{"formula": "titanium disilicide", "sg": "Fddd", "case": "Re(Ti) center, lattice parameters ordered a < b < c", "xc": "RPBE", "remark": "not checked against measurements", "formation energy above that of the most favorable Re site, at the Ti-rich extreme where the formation energy of a native defect falls to zero [eV]": 0.00, "formation energy above that of the most favorable Re site, at the Si-rich extreme where the formation energy of a native defect falls to zero [eV]": 0.00, "ΔE_f relative to the most stable Re site (midpoint chemical potentials) [eV]": 0.00}